Computed values

[r2SCAN+U shifted to the HSE06 gap] NiFeSi2O6 (C2/c): refractive index at 589 nm (at 24° from a) = 1.79, refractive index at 589 nm (along b) = 1.81, refractive index at 589 nm (at 39° from c) = 1.82